First-principles data

* WO3 (tungsten oxide) (P-42_1m, No. 113): HSE06@PBE computed bandgap energy 2.72 eV [expt.: WO3 (phase not stated): band gap 2.7 eV (indirect, approximate)]
* Cr5B3 (I4/mcm), -0.75% biaxial strain in the (001) plane: r²SCAN perpendicular strain ε_⊥ along the (001) normal 0.499 %